DFT results

monoclinic Sc₂AgSn₃ [C2/c]; r2SCAN; lightness in the CIE L*a*b* color space: 82; CIE a*: -1; CIELAB b* (+ yellow, − blue): 2; chroma in the CIE L*a*b* colour space: 2
VPd3Pt2 [Cmmm]; r2SCAN; imaginary part of the interband dielectric function at 3 eV: 16; imaginary part of the interband dielectric function at 5 eV: 5.2
monoclinic Ag₂Al₂SnS₆ [C2/m]; r2SCAN; atomic volume: 22.0 Å^3/atom
orthorhombic La₂Pd₂Sn [Immm]; r2SCAN; R(450 nm): 43 %; R(550 nm): 49 %; R(633 nm): 52 %; R(650 nm): 53 %
monoclinic Ba₂SiSe₄ [P2₁/m]; r2SCAN+rVV10; electron density-of-states effective mass: 1.5 m_e; effective density of states at the conduction band edge at 300 K: 4.7e+19 per cm³; gap to the next-higher conduction band: 0.06 eV; effective hole mass: 0.68 m_e; hole DOS mass mdh: 1.8 m_e; hole effective density of states (Nv) at 300 K: 6.2e+19 per cm³
orthorhombic CaMgSb₂ [Pnma]; r2SCAN+rVV10; real part of the relative permittivity at 633 nm: 6.7; imaginary permittivity ε″ at 633 nm: 8.5
orthorhombic La₃Ga₈ [Immm]; r2SCAN; n(La 5d) per atom summed over filled states: 2.1; La 5d-band center vs. EF (occupied states): -2.08 eV; n(La 4f) per atom summed over filled states: 0.1; La 4f-band center vs. EF (occupied states): -1.61 eV; n(Ga 4s) per atom summed over filled states: 1.0; Ga 4s-band center vs. EF (occupied states): -6.83 eV
monoclinic C₄H₈I₂N₄Zn [P2₁/c]; r2SCAN+rVV10; Zn-site Vzz: 1.12 ×10²¹ V/m²; EFG asymmetry parameter η at the Zn site: 0.64; modulus of the zinc nuclear quadrupole coupling e²Qq/h: 3.30 MHz; highest ν_NQR(Zn): 0.926 MHz
tetragonal Fe₂NiIr₆ [P4₂/mnm]; r2SCAN; Bader partial charge averaged over Fe sites: 0.80 e; Bader partial charge averaged over Ni sites: 0.25 e; Bader partial charge averaged over Ir sites: -0.31 e
rhombohedral Ba₃Gd(BO₃)₃ [R-3]; r2SCAN; in-plane (ab) hole effective mass: 7.3 m_e; hole effective mass along the c axis: 4.8 m_e
cubic Tl₄MnPu₃O₁₂ [Im-3m]; r2SCAN+U; calculated band gap with SOC: 0.79 eV
monoclinic Fe(SeO₄)F [C2/c]; r2SCAN+U; n(F 2p) per atom summed over filled states: 5.7; centroid of the occupied F 2p PDOS (E_VBM = 0): -2.95 eV
rhombohedral Sn₂AsP [R-3m]; HSE06; calculated band gap with SOC: 0.00 eV
monoclinic NaPb₂CrCl₈ [P2/m]; r2SCAN+U+rVV10; atomic volume: 26.8 Å^3/atom
tetragonal NbNiAl [I4mm]; r2SCAN; imaginary part of the interband dielectric function at 3 eV: 20; imaginary part of the interband dielectric function at 5 eV: 12
NaZnAsS3 [P21/m]; r2SCAN+rVV10 shifted to the HSE06 gap; calculated onset–gap separation (E_onset − E_gap): 0.18 eV; direct absorption onset at α = 10 μm⁻¹: 2.90 eV; absorption coefficient at 589 nm from direct transitions: 0.00 per μm; theoretical maximum power conversion efficiency of a 0.5 μm thick solar cell from direct absorption: 16.9 %
β-barium hydroxide; r2SCAN; effective mass of electrons: 0.45 m_e
orthorhombic Sr₂ZnScO₅ [Cmc2₁]; r2SCAN; Zn-site Vzz: 3.28 ×10²¹ V/m²; EFG asymmetry parameter η at the Zn site: 0.65; modulus of the zinc nuclear quadrupole coupling e²Qq/h: 9.66 MHz; highest ν_NQR(Zn): 2.71 MHz; Sc-site Vzz: -3.00 ×10²¹ V/m²; EFG asymmetry parameter η at the Sc site: 0.58
cubic potassium dodecahydro-closo-dodecaborate [Fm-3]; r2SCAN; elastic stiffness constant C11: 22.4 GPa; elastic stiffness constant C12: 8.6 GPa; elastic stiffness constant C44: 5.3 GPa
monoclinic ScSbO₄ [C2/c]; HSE06; calculated Eg: 4.35 eV
tetragonal CaSnSe₂ [P4/nmm]; r2SCAN+rVV10 shifted to the HSE06 gap; ordinary refractive index at 589 nm: 4.86; refractive index at 589 nm for light polarized along c: 3.47
orthorhombic UMoO₄ [Cmmm]; r2SCAN+U; abs(m_spin) on U (SOC): 0.92 μB; abs(m_spin) on Mo (SOC): 1.74 μB; total spin magnetization with SOC: 3.93 μB per formula unit
tetragonal CaRh₄In₆ [I-42m]; r2SCAN; average Bader volume per Ca atom: 15.1 Å^3; average Bader volume per Rh atom: 21.5 Å^3; average Bader volume per In atom: 22.6 Å^3
trigonal KNaNbBr₆ [P-31c]; HSE06; calculated Eg: 1.41 eV